First-principles data

Crystal; Symmetry; Theory; Result
K₃EuP₂O₈; P2₁/m; r2SCAN meta-GGA; "mean on site force constant (K) 49 N/m; mean on site force constant (Eu) 199 N/m; mean on site force constant (P) 984 N/m; mean on site force constant (O) 307 N/m"
Al₂Ba₃P₄; C2/c; r²SCAN+rVV10; "mean on site force constant (Ba) 66 N/m; mean on site force constant (Al) 145 N/m; mean on site force constant (P) 116 N/m"
Mg₂LaH₇; P4₁2₁2; r2SCAN meta-GGA; "mean on site force constant (La) 168 N/m; mean on site force constant (Mg) 101 N/m; mean on site force constant (H) 57 N/m"
IrCuCa₃O₆; C2/c; r2SCAN meta-GGA; "mean on site force constant (Ca) 111 N/m; mean on site force constant (Cu) 213 N/m; mean on site force constant (Ir) 652 N/m; mean on site force constant (O) 174 N/m"
InCuGeSe₄; I-4; r²SCAN+rVV10; "mean on site force constant (Cu) 67 N/m; mean on site force constant (In) 139 N/m; mean on site force constant (Ge) 203 N/m; mean on site force constant (Se) 128 N/m"
V₂BiYO₈; I-4m2; r2SCAN meta-GGA; "mean on site force constant (Y) 185 N/m; mean on site force constant (Bi) 154 N/m; mean on site force constant (V) 788 N/m; mean on site force constant (O) 225 N/m"
Hf₃Ba₄O₁₀; I4/mmm; r2SCAN meta-GGA; "mean on site force constant (Ba) 101 N/m; mean on site force constant (Hf) 364 N/m; mean on site force constant (O) 159 N/m"
TiGe₂; P6₂22; r2SCAN meta-GGA; "mean on site force constant (Ti) 157 N/m; mean on site force constant (Ge) 113 N/m"
Sr2CoTaO6; Fm-3m; r²SCAN+U; "mean on site force constant (Sr) 105 N/m; mean on site force constant (Co) 446 N/m; mean on site force constant (Ta) 537 N/m; mean on site force constant (O) 223 N/m"
Y6RhO12; R-3; r2SCAN meta-GGA; "mean on site force constant (Y) 225 N/m; mean on site force constant (Rh) 542 N/m; mean on site force constant (O) 173 N/m"
Ni₆O₇; P-1; r²SCAN+U; "mean on site force constant (Ni) 258 N/m; mean on site force constant (O) 187 N/m"
ZnBa₂B₆O₁₂; P-1; r2SCAN meta-GGA; "mean on site force constant (Ba) 93 N/m; mean on site force constant (Zn) 196 N/m; mean on site force constant (B) 656 N/m; mean on site force constant (O) 399 N/m"
Sc₂MgO₄; Fd-3m; r2SCAN meta-GGA; "mean on site force constant (Mg) 156 N/m; mean on site force constant (Sc) 285 N/m; mean on site force constant (O) 192 N/m"
NaCdAlF6; Pnma; r2SCAN meta-GGA; "mean on site force constant (Na) 47 N/m; mean on site force constant (Cd) 171 N/m; mean on site force constant (Al) 394 N/m; mean on site force constant (F) 135 N/m"
PbI₂O₆; Pbcn; r²SCAN+rVV10; "mean on site force constant (Pb) 86 N/m; mean on site force constant (I) 576 N/m; mean on site force constant (O) 194 N/m"
rock-salt LaSb; -; r²SCAN+rVV10; "mean on site force constant (La) 95 N/m; mean on site force constant (Sb) 86 N/m"